Computed values

Al2SrS2Se2 [#66] by DFT (r2SCAN) (remark: doubtful) → average electron effective mass 0.66 m₀
Y2GeO5 (yttrium oxyorthogermanate) [#36] by DFT (PBEsol) → average electron effective mass 0.53 m₀
hexagonal Na3P [P63/mmc] by SCAN → average electron effective mass 0.14 m₀
PbMgSSe [#12] by HISS → average electron effective mass 0.32 m₀
CaPbCdO2ICl [Cm] by r2SCAN+rVV10 → average electron effective mass 0.80 m₀
SnHfSi2O8 [#119] by SG4 → average electron effective mass 0.42 m₀
Zn5MgSSe5 [#8] by N12 → average electron effective mass 0.12 m₀
Pb2TlRbCl6 [#146] by LAK → average electron effective mass 1.09 m₀
Tl2H2TeSe [#2] by r2SCAN+D3(BJ) → average electron effective mass 0.23 m₀
CaSiSeO6 [#149] by DFT (r2SCAN) → average electron effective mass 0.67 m₀
ZnHg2PbTe4 [#115] by DFT (r2SCAN) → average electron effective mass 0.16 m₀
ordered Cd0.4Zn0.6Te [#119] by DFT (r2SCAN) → average electron effective mass 0.10 m₀